{"compound": "triclinic C15H12N4OS", "space_group": "#2", "method": "r2SCAN+rVV10", "number of 2p electrons per nitrogen atom in filled states": 3.6, "DOS-weighted average of E − E_VBM over occupied N 2p states [eV]": -5.43, "number of 3p electrons per sulfur atom in filled states": 3.9, "DOS-weighted average of E − E_VBM over occupied S 3p states [eV]": -4.41}
{"compound": "tetragonal Ba2Zn3As2O2", "space_group": "#139", "method": "r2SCAN", "number of 4p electrons per arsenic atom in filled states": 4.7, "DOS-weighted average of E − E_VBM over occupied As 4p states [eV]": -2.43, "number of 2p electrons per oxygen atom in filled states": 5.3, "DOS-weighted average of E − E_VBM over occupied O 2p states [eV]": -3.01}
{"compound": "Ba2PdAsH", "space_group": "P21/m", "method": "r2SCAN+rVV10", "number of 4p electrons per arsenic atom in filled states": 4.7, "DOS-weighted average of E − E_VBM over occupied As 4p states [eV]": -2.08, "number of 1s electrons per hydrogen atom in filled states": 1.4, "DOS-weighted average of E − E_VBM over occupied H 1s states [eV]": -4.77}
{"compound": "cubic Y2Pd21Si6", "space_group": "#225", "method": "r2SCAN", "number of 4d electrons per yttrium atom in filled states": 1.8, "centroid of the occupied Y 4d PDOS (E_F = 0) [eV]": -2.95, "number of 4d electrons per palladium atom in filled states": 9.3, "centroid of the occupied Pd 4d PDOS (E_F = 0) [eV]": -3.19, "number of 3p electrons per silicon atom in filled states": 2.7, "centroid of the occupied Si 3p PDOS (E_F = 0) [eV]": -4.49}
{"compound": "monoclinic RbK(NH2)2", "space_group": "#6", "method": "r2SCAN+rVV10", "number of 4p electrons per rubidium atom in filled states": 6.0, "DOS-weighted average of E − E_VBM over occupied Rb 4p states [eV]": -10.33, "number of 3p electrons per potassium atom in filled states": 6.0, "DOS-weighted average of E − E_VBM over occupied K 3p states [eV]": -13.36, "number of 2p electrons per nitrogen atom in filled states": 4.5, "DOS-weighted average of E − E_VBM over occupied N 2p states [eV]": -2.45}
{"compound": "monoclinic Sc5GeTe5", "space_group": "#12", "method": "r2SCAN+rVV10", "number of 5s electrons per tellurium atom in filled states": 1.7, "centroid of the occupied Te 5s PDOS (E_F = 0) [eV]": -11.95, "number of 5p electrons per tellurium atom in filled states": 4.7, "centroid of the occupied Te 5p PDOS (E_F = 0) [eV]": -3.57}
{"compound": "hexagonal Y4MnOS6", "space_group": "#186", "method": "r2SCAN", "number of 3p electrons per sulfur atom in filled states": 4.8, "DOS-weighted average of E − E_VBM over occupied S 3p states [eV]": -2.51}
{"compound": "LaZn3Ti4O12", "space_group": "Im-3", "method": "r2SCAN+U", "number of 3d electrons per titanium atom in filled states": 2.0, "centroid of the occupied Ti 3d PDOS (E_F = 0) [eV]": -5.82, "number of 2p electrons per oxygen atom in filled states": 5.0, "centroid of the occupied O 2p PDOS (E_F = 0) [eV]": -5.51}
{"compound": "ScCu2Zn10", "space_group": "Fmmm", "method": "r2SCAN", "number of 3d electrons per scandium atom in filled states": 2.3, "centroid of the occupied Sc 3d PDOS (E_F = 0) [eV]": -1.53, "number of 3d electrons per copper atom in filled states": 9.8, "centroid of the occupied Cu 3d PDOS (E_F = 0) [eV]": -3.42, "number of 3d electrons per zinc atom in filled states": 10, "centroid of the occupied Zn 3d PDOS (E_F = 0) [eV]": -7.69}
{"compound": "monoclinic AgBi2NbO6", "space_group": "#14", "method": "r2SCAN", "number of 4d electrons per silver atom in filled states": 9.8, "DOS-weighted average of E − E_VBM over occupied Ag 4d states [eV]": -2.33, "number of 6s electrons per bismuth atom in filled states": 1.7, "DOS-weighted average of E − E_VBM over occupied Bi 6s states [eV]": -8.43, "number of 6p electrons per bismuth atom in filled states": 1.3, "DOS-weighted average of E − E_VBM over occupied Bi 6p states [eV]": -4.15}
{"compound": "cubic MgZn4Ge", "space_group": "#216", "method": "r2SCAN", "number of 3d electrons per zinc atom in filled states": 10, "centroid of the occupied Zn 3d PDOS (E_F = 0) [eV]": -8.03, "number of 4s electrons per germanium atom in filled states": 1.9, "centroid of the occupied Ge 4s PDOS (E_F = 0) [eV]": -8.30, "number of 4p electrons per germanium atom in filled states": 3.6, "centroid of the occupied Ge 4p PDOS (E_F = 0) [eV]": -3.71}
{"compound": "cubic CaLaCuAu", "space_group": "#216", "method": "r2SCAN", "number of 5d electrons per lanthanum atom in filled states": 2.8, "centroid of the occupied La 5d PDOS (E_F = 0) [eV]": -2.02, "number of 4f electrons per lanthanum atom in filled states": 0.2, "centroid of the occupied La 4f PDOS (E_F = 0) [eV]": -2.11, "number of 3d electrons per copper atom in filled states": 9.8, "centroid of the occupied Cu 3d PDOS (E_F = 0) [eV]": -2.84}